DFT results

[HSE06 hybrid DFT] C10H14O4Pt (P-1) (remark: doubtful): me* = 2.58 m₀
[MS2] Hf3Si3N8 (R3): me* = 0.97 m₀
[r2SCAN meta-GGA] Lu8O8H7F (R3m), at 10 gigapascals: me* = 0.85 m₀
[r2SCAN+D3(BJ)] Se (C2221), -3% uniaxial strain along [010], other dimensions held (remark: doubtful: it relaxed to a cell whose proportions differ from the given one's by over 8%): me* = 0.68 m₀